{"formula": "MgAu2Zn6", "sg": "C2/m", "xc": "r2SCAN meta-GGA", "states at Fermi level with spin-orbit coupling [per eV per atom]": 0.26}
{"formula": "Sr3IrIn", "sg": "Pmmn", "xc": "r2SCAN meta-GGA", "elastic constant (C11) [GPa]": 51.1, "elastic constant (C12) [GPa]": 17.5, "elastic constant (C13) [GPa]": 24.8, "elastic constant (C22) [GPa]": 33.0, "elastic constant (C23) [GPa]": 5.3, "elastic constant (C33) [GPa]": 40.5}
{"formula": "SrMg₂ZnSi", "sg": "I4mm", "xc": "r2SCAN meta-GGA", "field gradient Vzz (Si) [×10²¹ V/m²]": 1.06, "field gradient's asymmetry (Si)": 0.00}
{"formula": "Ag₃In₂GaSe₆", "sg": "C2", "xc": "r²SCAN+rVV10", "bulk over shear modulus": 4.24, "longitudinal sound speed [km/s]": 3.55, "transverse sound speed [km/s]": 1.51, "mean sound speed [km/s]": 1.70, "Debye temperature [K]": 170, "minimum lattice thermal conductivity [W/(m K)]": 0.41}